Simulation summary

When AuCu$_2$Hf (space group Pmmn) is calculated with DFT (r2SCAN), the states at Fermi level with spin-orbit coupling is 0.49 per eV per atom.
When Pt$_2$SnY$_2$ (space group Cmmm) is calculated with DFT (r2SCAN), the states at Fermi level with spin-orbit coupling is 0.53 per eV per atom.